Computed values

Formula	Case	Theory	Remark	E_seg at the most stable site vs. the same site type in bulk Al3Sc (negative if bound) [eV]
Sc substituting for Al at the Σ3 (112)[1-10] symmetric tilt grain boundary in L12 Al3Sc	0.61 at/nm² of solute	RPBE	not checked against measurements	-1.57